Simulation summary

According to r2SCAN, the (0001) surface plane of Ca3Ta4N8 in R-3m, rhombohedral has a surface energy of 1.33 J/m^2.
At the r2SCAN+D4 level, the (0001) surface plane of anti-CdCl2-type Y2C shows a surface energy of 0.93 J/m^2.
At the r2SCAN level, the (11-21) surface plane of MgZn4S5 in P3m1, trigonal shows a surface energy of 0.60 J/m^2.
According to r2SCAN, the (10-14) surface of Ca3Al2C2O2 in R-3m has a surface energy of 1.37 J/m^2.